crystal & space group & system & method & remark & result \\
\hline
Y$_4$RhTe$_3$ & Cmmm, #65 & - & SevenNet-l3i5 (machine-learned potential) & - & frequency of the lowest Γ-point optical mode (negative values denote imaginary frequencies) 15.66 cm^-1 \\
VMoPd$_{10}$ & C2/m, #12 & - & DFT-r2SCAN & - & ⟨d⟩ from the Mo site to its 12 NNs 2.733 Å \\
As4SeS & P-3m1 & - & DFT (LDA) & - & density of states within about 0.4 eV of the Fermi energy 0.401 states/eV per atom \\
BaLi4Sb2 & R-3m & - & evGW0@r²SCAN & - & theoretical band-gap energy 1.26 eV \\
Y2Pd6In & P-3m1 & - & DFT-PBEsol & - & frequency of the lowest Γ-point optical mode (negative values denote imaginary frequencies) 75.39 cm^-1 \\
Cd$_3$Hg$_3$Se$_5$Te & P3m1, #156 & - & DFT-r2SCAN & - & G$_H$ 13.92 GPa; aggregate Young's modulus Y (VRH) 38.13 GPa; C$_{11}$ 72.44 GPa; C$_{12}$ 39.96 GPa; C$_{13}$ 34.50 GPa; C$_{33}$ 76.22 GPa \\
AuCuIn$_2$O$_2$Se$_2$ & P$\bar{4}$m2, #115 & - & DFT-r2SCAN & - & volumetric mass density 8.279 g/cm^3; average nearest-neighbor distance 2.427 Å; unit-cell edge length a 3.840 Å; unit-cell parameter c 9.252 Å; ⟨d⟩ from the In site to its 4 NNs 2.183 Å \\
PbGe$_2$Si$_5$ & Pmm2, #25 & at 6 GPa & DFT-PBEsol & doubtful & extinction coefficient at 589 nm 0.928 \\
ScMn2Zn4 & I4/mmm & - & MACE-MPA-0 (machine-learned potential) & not the ground state; without LO-TO splitting & highest optical phonon frequency at Γ 206 cm^-1 \\
BiN$_2$F$_5$ & Immm, #71 & on the lattice of SbN2F5 & G0W0+BSE & - & binding energy of the lowest zero-momentum exciton 3.535 eV; lowest bright exciton energy 4.485 eV; refractive index at 589 nm including excitonic effects 1.438 \\
Fe$_3$AlInSi$_3$ & P$\bar{1}$, #2 & +1% biaxial strain in the (001) plane & DFT-r2SCAN & - & mean atomic volume 13.0 Å^3/atom \\
In2BNAs2 & Imm2 & - & OFR2 & - & density of states within about 0.2 eV of the Fermi energy 0.159 states/eV per atom \\
Cs$_2$NaVClF$_5$ & I4mm, #107 & spins ferromagnetic & optB88-vdW & - & max. atomic spin moment m$_s$ 1.820 μB \\
Ba$_2$Nb$_3$O$_8$ & C2/m, #12 & on the lattice of Ba2Ir3O8 & PBEsol+DMFT & - & highest long-lived on-site d-electron moment in the paramagnetic (PM) phase 0.457 μB; largest instantaneous d-shell magnetic moment 1.484 μB; quasiparticle mass enhancement 1/Z 1.520 \\
NiAs-type TiSb & - & - & DFT-r2SCAN & - & density of states within about 0.2 eV of the Fermi energy 0.766 states/eV per atom \\
Ga$_3$Sn$_2$ & R$\bar{3}$m, #166 & - & DFT-HSE06 & - & theoretical band-gap energy 0.00 eV \\